r2SCAN+U run on MgCoF₄ (I4̄2m, tetragonal) finished: effective mass of electrons in the (001) plane = 29 m_e
r2SCAN+U run on Ba₂Be₂UO₆ (R3̄m, rhombohedral) finished: effective mass of electrons in the (001) plane = 3.0 m_e, electron effective mass along c = 4.3 m_e
r2SCAN+rVV10 run on Cs₂Pm₂ZrS₆ (C2/m, monoclinic) finished: conduction-band effective mass along b = 0.41 m_e, conduction-band effective mass at 18° from [101] = 0.83 m_e, conduction-band effective mass at 6° from [101̄] = 1.9 m_e
r2SCAN+rVV10 run on Ca₆P₂NBr₃ (C2/m, monoclinic) finished: conduction-band effective mass at 13° from [101̄] = 0.50 m_e, conduction-band effective mass at 10° from [101] = 0.61 m_e, conduction-band effective mass along b = 0.65 m_e
r2SCAN+rVV10 run on Rb₂Mg₂InCl₇ (I4/mmm, tetragonal) finished: effective mass of electrons in the (001) plane = 0.68 m_e, electron effective mass along c = 1.8 m_e
r2SCAN run on Sr₃VO₆ (Cmc2₁, orthorhombic) finished: electron effective mass along c = 2.5 m_e
r2SCAN run on Ca₃Hf₃WN₈ (R3̄m, rhombohedral) finished: effective mass of electrons in the (001) plane = 0.36 m_e, electron effective mass along c = 0.46 m_e
r2SCAN+rVV10 run on TlAsO₃ (P3̄1c, trigonal) finished: effective mass of electrons in the (001) plane = 0.50 m_e, electron effective mass along c = 1.4 m_e